Calculated properties

orthorhombic RuGa2(111) with an orthorhombic Si2CN4(100) overlayer
functional: r²SCAN+rVV10 with HSE06 band edges
VBO (Si2CN4 relative to RuGa2): -2.28 eV
CBO (Si2CN4 relative to RuGa2): 2.90 eV

monoclinic Ta2O5(100) with a cubic AlP(110) overlayer
functional: r²SCAN+rVV10 with HSE06 band edges
VBO (AlP relative to Ta2O5): 2.30 eV
CBO (AlP relative to Ta2O5): -0.124 eV

orthorhombic Si2CN4(100) with a cubic MnS(100) overlayer
functional: r²SCAN+rVV10 with HSE06 band edges
VBO (MnS relative to Si2CN4): 1.05 eV
CBO (MnS relative to Si2CN4): -1.90 eV

orthorhombic GaO2H(100) with an orthorhombic Sn2S3(001) overlayer
functional: r²SCAN+rVV10 with HSE06 band edges
VBO (Sn2S3 relative to GaO2H): 2.91 eV
CBO (Sn2S3 relative to GaO2H): -1.39 eV

tetragonal CuGaSe2(110) with an orthorhombic YF3(010) overlayer
functional: r²SCAN+rVV10 with HSE06 band edges
VBO (YF3 relative to CuGaSe2): -5.43 eV
CBO (YF3 relative to CuGaSe2): 3.52 eV

InSe(0001) (P-6m2) with a tetragonal Ba2ZnN2(101) overlayer
functional: r²SCAN+rVV10 with HSE06 band edges
VBO (Ba2ZnN2 relative to InSe): 0.845 eV
CBO (Ba2ZnN2 relative to InSe): 0.927 eV

F-43m BP(110) on P63mc BeO(11-20)
functional: r²SCAN+rVV10 with HSE06 band edges
VBO (BP relative to BeO): 2.73 eV
CBO (BP relative to BeO): -4.91 eV

cubic NaBr(100) with a rhombohedral TlBiS2(10-14) overlayer
functional: r²SCAN+rVV10 with HSE06 band edges
VBO (TlBiS2 relative to NaBr): 2.51 eV
CBO (TlBiS2 relative to NaBr): -2.43 eV